| crystal | symmetry | case | theory | remark | result | measured |
|---|---|---|---|---|---|---|
| rock-salt MnO | Fm-3m | - | r²SCAN+U | - | E_hull 0.0 meV atom⁻¹; mass density 5.38 g/cm3 | density = 5.45 g/cm³ (rocksalt) |
| Ga5As3S3 | Pmm2 | antisite arsenic on the gallium sublattice, Wyck. 1a, frac. coords. 0 0 0 | r²SCAN with HSE06 band edges | further charges may be stable | number of unpaired electrons (q = +2) 0.00; number of unpaired electrons (q = +1) 1; number of unpaired electrons (q = 0) 0.00 | - |
| CuIn0.65Al0.35Te2 | I-42d | random alloy | HSE06 hybrid DFT | - | bandgap calculated with spin–orbit coupling (SOC) 1.22 eV; computed band gap bowing parameter 0.28 eV | - |
| CaSnO3 | R-3 | interstitial Ca | r²SCAN with HSE06 band edges | - | number of unpaired electrons (q = +2) 0.00; number of unpaired electrons (q = +1) 1; number of unpaired electrons (q = 0) 0.00 | - |
| Sr2Rh4PtB4(010) slab | Fmmm | terminated by a half-occupied layer of Sr2Pt over 2 B | r2SCAN meta-GGA | - | surface energy γ 1.3 J/m2 | - |
| ZnVSF5(010) slab | P-1 | terminated by 2 F (out of 3 F) over V | r2SCAN meta-GGA | - | work function φ 6.3 eV | - |
| BaTeS3 | Pnma | Co on Te's site | DD-RSH-CAM | further charges may be stable | (+2/+1) CTL above the VBM 0.46 eV; (+2/+1) CTL below the CBM 2.67 eV; (+1/-2) CTL above the VBM 1.33 eV; (+1/-2) CTL below the CBM 1.80 eV | - |
| SrPd2As2(103) slab | I4/mmm | terminated by Pd over As | r2SCAN meta-GGA | - | work function φ 3.8 eV | - |
| molybdenite (MoS2) | P6_3/mmc | phosphorus dopant on a sulfur site adjacent to a selenium dopant on a sulfur site | r2SCAN meta-GGA | P_S–Se_S(-1) has its parts in two layers | pair binding energy for (P_S-Se_S)^-1 formed from P_S^-1 + Se_S^0 (energy released on pairing) 0.03 eV | - |
| HoCuS2 | Pnma | copper interstitial, growth conditions giving the lowest defect formation energy | r²SCAN with HSE06 band edges | further charges may be stable | ΔH_f (E_F = E_VBM + E_g/2) 0.66 eV | - |
| Ba3V0.5Nb1.5O8 | R-3m | random mixed crystal | r2SCAN meta-GGA | - | average V–O nearest-neighbor distance 1.72 angstrom; average Nb–O nearest-neighbor distance 1.85 angstrom | - |
| ZrS2 | R-3m | hafnium dopant on a zirconium site, growth conditions giving the lowest defect formation energy | r²SCAN+rVV10 with HSE06 band edges | - | ΔH_f (E_F = E_VBM + E_g/2) 0.00 eV | - |
| beta-GeSe2 | - | aluminum dopant on a germanium site, site multiplicity 4, Wyckoff letter e, coordinates 0.33 0.69 0.23 | r²SCAN+rVV10 with HSE06 band edges | - | PL FWHM (300 K, electron capture, initial charge 0) 0.28 eV | - |
| MgCdTe2 | I-42d | missing cadmium atom | r²SCAN+rVV10 with HSE06 band edges | - | E_ZPL (electron capture, initial charge -1) 1.23 eV; Franck-Condon shift d_FC for capture of an electron by a center of charge -1 0.46 eV; average vibrational quantum for electron capture by a centre of charge -1 20 meV; lower bound on the HR factor for electron capture at charge -1 23.6; classical CC-diagram barrier to nonradiative electron trapping by a defect of charge -1 0.32 eV; emission maximum assuming radiative electron capture by a center of charge -1 0.76 eV | - |
| kravtsovite (PdAg2S) | - | (001)-oriented surface, terminated by a half-occupied layer of Pd over Ag2S | r2SCAN meta-GGA | - | surface energy γ 0.8 J/m2 | - |
| Sr3IrO6 | R-3 | (11-20) surface, ending in O (out of SrO2) over 2 Sr, from the bulk band edges | HSE06 hybrid DFT | - | electron affinity χ 2.5 eV | - |
| Ag3BiO3 | I4_1 | bismuth interstitial, μ_i fixed by the host's decomposition phases | r²SCAN with HSE06 band edges | further charges may be stable | ΔH_f (E_F = E_VBM + E_g/2) 4.07 eV | - |
| c-In2O3 | - | silicon dopant on an indium site adjacent to a silicon dopant on an indium site | PBE0 | - | pair binding energy for (Si_In-Si_In)^+2 formed from Si_In^+1 + Si_In^+1 (energy released on pairing) 0.54 eV | - |
| Ga2AlSb3(001) slab | I-4m2 | terminated by a half-occupied layer of Ga over Sb and Ga, from the bulk band edges | r²SCAN+rVV10 | - | IP 4.6 eV | - |
| Sr2Ir5B4 | Fmmm | (111) surface, ending in half a plane of Ir over Sr | r2SCAN meta-GGA | - | surface energy γ 1.9 J/m2 | - |
| Mg6GeO8 | Fm-3m | interstitial O | r²SCAN with HSE06 band edges | - | (+2/+1) CTL above the VBM 1.11 eV; (+2/+1) CTL below the CBM 5.08 eV; (+1/0) CTL above the VBM 1.53 eV; (+1/0) CTL below the CBM 4.65 eV; (0/-1) CTL above the VBM 4.51 eV; (0/-1) CTL below the CBM 1.68 eV | - |
| Ba3Sn2O7(100) slab | I4/mmm | terminated by Ba3Sn2O7 over Ba3Sn2O7 | r2SCAN meta-GGA | - | surface energy γ 1.1 J/m2 | - |
| Pb6B10O21 | P-1 | Cl on O's site, site 2i at 0.45 0.78 0.47 | r²SCAN with HSE06 band edges | further charges may be stable | number of unpaired electrons (q = +1) 0.00; number of unpaired electrons (q = 0) 1; number of unpaired electrons (q = -1) 0.00 | - |
| wolframite-type MnMoO4(001) slab | - | terminated by O over O, from the bulk band edges | HSE06 hybrid DFT | - | IP 7.6 eV | - |